RPBE on r2SCAN geometries predicts that Al on Ru's site at the top of the slip by 1/3[-12-10] on (10-10) in Ru in P63/mmc (remark: not checked against measurements) has a ΔE_seg (site adjacent to the fault plane, nearest position, negative = segregation favored) of -0.320 eV and a ΔE_seg (most favorable site near the fault, negative = segregation favored) of -0.538 eV.
DFT-r2SCAN gives Pd_Cu at the (111) CTB in Cu in Fm3̄m, no. 225 (remark: not checked against measurements) a ΔE_seg (site adjacent to the fault plane, nearest position, negative = segregation favored) of 0.001 eV and a ΔE_seg (most favorable site near the fault, negative = segregation favored) of -0.001 eV.
r2SCAN (VASP) gives Si_Ge at the (0001) I3 (T2) stacking fault in Ge in P6₃/mmc, no. 194 (net charge 0 e) (remark: not checked against measurements) a ΔE_seg (site adjacent to the fault plane, nearest position, negative = segregation favored) of 0.007 eV and a ΔE_seg (most favorable site near the fault, negative = segregation favored) of -0.010 eV.
r2SCAN (VASP) gives Ge_Si at the ISF on the (111) plane in CSi in F4̄3m, no. 216 (net charge 0 e) (remark: not checked against measurements) a ΔE_seg (site adjacent to the fault plane, nearest position, negative = segregation favored) of -0.007 eV and a ΔE_seg (most favorable site near the fault, negative = segregation favored) of -0.017 eV.
DFT-r2SCAN predicts that Se substituting for Mo at the unstable stacking fault for 1/2[11̄1] slip on (110) in Mo in Im3̄m, no. 229 (remark: not checked against measurements; the reference site may not be converged) has a ΔE_seg (site adjacent to the fault plane, nearest position, negative = segregation favored) of -1.155 eV and a change in fault energy per 1% of sites, estimated for a dilute random solid solution of -56.2 mJ/m².